We ran DFT-PBEsol on a neutral N interstitial in Ti2AlCu in P4/mmm (32-atom cell) and found that its largest shift of a host atom is 0.100 Å.
We ran DFT-PBEsol on a (001) slab of TiMoN2O2 in C2/m (film 6.3 angstroms in thickness) and found that its mean distance to the nearest neighbour is 1.828 Å, its distance between the film's outermost nuclei is 4.553 Å and its shortest distance between two atoms is 1.718 Å.
When a (11-20) slab of FeCo2Ni4 in R-3m (film 3.7 angstroms in thickness) is calculated with DFT-PBEsol, the mean distance to the nearest neighbour is 2.319 Å, the distance between the film's outermost nuclei is 2.345 Å and the shortest distance between two atoms is 2.220 Å.
We ran DFT-PBEsol on Mo substituting for Ti in TiAl2 in I41/amd (1 in 8) and found that its density of states within about 0.4 eV of the Fermi level is 0.498 states/eV per atom.
We ran DFT-PBEsol on SnSi2Ge3 in P3m1 and found that its density of states within about 0.4 eV of the Fermi level is 0.087 states/eV per atom.
When a (010) slab of TiTaSi4 in Amm2 (film 7.1 angstroms in thickness) is calculated with DFT-PBEsol, the work function is 4.70 eV.
When a (001) slab of Ta6Mo in C2/m (film 21.7 angstroms in thickness) is calculated with RPBE, the density of states within about 0.2 eV of the Fermi level is 1.067 states/eV per atom.
When a (001) slab of Cs3HF2 in Immm (film 12.8 angstroms in thickness) is calculated with DFT (LDA), the ionization energy is 2.96 eV.
We ran RPBE on Ti2CSi in Pmc2_1 (remark: doubtful: it includes the strain energy of another functional's geometry) and found that its formation energy is -0.45 eV per atom.
When a neutral Ni-on-Rh antisite in Rh2Ni3Al10 in P4/mmm (30-atom cell) is calculated with DFT-PBE, the density of states within about 0.4 eV of the Fermi level is 0.439 states/eV per atom.
When Hg_In in Fe2Co4InSb in R-3m (1 out of 4) is calculated with DFT (r2SCAN), the net spin moment of the cell is 47.02 μB and the largest spin moment on one atom is 3.171 μB.
When a freestanding sheet of orthorhombic antimony selenide in Pnma (2 ML) is calculated with rev-vdW-DF2, the mean distance to the nearest neighbour is 2.687 Å, the height between the outermost atoms is 11.35 Å and the mean spacing of the layers is 6.057 Å.
When neutral B_i in FeB-type titanium monosilicide in Pnma (32 atoms/cell) is calculated with DFT (r2SCAN), the density of states within about 0.4 eV of the Fermi level is 0.400 states/eV per atom.
We ran DFT (r2SCAN) on a (100) slab of silver sulfide in Cmcm (film 4.6 angstroms in thickness) (remark: doubtful: it includes the strain energy of another functional's geometry) and found that its surface energy is 0.31 J/m².
When the (010) surface of MgZn3O4 in Cm (6.6 Å film) is calculated with MACE-MPA-0 (machine-learned potential), the surface energy is 1.02 J/m².
When a (11-20) slab of B2NP in R3m (film 5.8 angstroms in thickness) is calculated with DFT-PBEsol, the surface energy is 0.20 J/m².
We ran DFT (r2SCAN) on Co3NiSi8 in Pm-3m and found that its density of states within about 0.4 eV of the Fermi level is 0.264 states/eV per atom.
We ran DFT-PBEsol on a (010) slab of NbW2Mo2 in Fmmm (film 6.7 angstroms in thickness) and found that its mean distance to the nearest neighbour is 2.691 Å, its distance between the film's outermost nuclei is 4.632 Å and its shortest distance between two atoms is 2.671 Å.
We ran PET-OMat-S (machine-learned potential) on the (11-20) surface of HfZrC2 in R-3m (8.3 Å film) and found that its surface energy is 3.21 J/m².
We ran DFT (r2SCAN) on As_Si in Ge3Si in P3m1 (1 out of 9) (remark: doubtful: it includes the strain energy of another functional's geometry) and found that its substitution energy is 0.54 eV.
We ran DFT (LDA) on a (100) slab of YVAs4 in Pmn2_1 (film 5.3 angstroms in thickness) and found that its density of states within about 0.2 eV of the Fermi level is 0.602 states/eV per atom.
We ran DFT (LDA) on Li2Au5 in C2/m and found that its theoretical band gap is 0.00 eV.
We ran DFT (LDA) on the (100) surface of rutile GeO2 in P42/mnm (8.8 Å film) and found that its mean distance to the nearest neighbour is 1.847 Å, its distance between the film's outermost nuclei is 8.528 Å and its shortest distance between two atoms is 1.817 Å.
We ran DFT-PBE on a (100) slab of TiBrCl in P4/nmm (film 4.6 angstroms in thickness) and found that its mean distance to the nearest neighbour is 2.572 Å, its distance between the film's outermost nuclei is 2.808 Å and its shortest distance between two atoms is 2.525 Å.
When neutral C_N (site 1 of 2) in Ta6CN2 in P312 (27 atoms/cell) is calculated with DFT-PBE, the density of states within about 0.4 eV of the Fermi level is 0.305 states/eV per atom.
We ran HSE06@PBE on a freestanding sheet of gallium selenide and found that its electron affinity is 3.37 eV.
When Pb6S5Se in C2/m is calculated with HSE06@PBE, the theoretical band gap is 0.63 eV.
When the (11-20) surface of Li4NCl in R-3m (3.6 Å film) is calculated with DFT (r2SCAN) (remark: doubtful: it includes the strain energy of another functional's geometry), the surface energy is 0.48 J/m².
When a freestanding sheet of BiSbSeTe2 in R3m (3 ML) is calculated with SevenNet-0+D3(BJ) (machine-learned potential), the cleavage energy is 0.47 J/m².
When InGaSeTe in Cm is calculated with r²SCAN+D3(BJ)-ATM+SOC, the electron effective mass is 0.14 electron masses.
When β-Si3N4 in P63/m is calculated with DFT (r2SCAN), the theoretical smallest direct gap is 5.205 eV. As measured, Si3N4 (γ, spinel, Fd-3m) has a band gap of 5.05 eV (direct).
We ran DFT-PBEsol on the (311) surface of AuGe2 in Fm-3m (9.3 Å film) and found that its work function is 4.51 eV.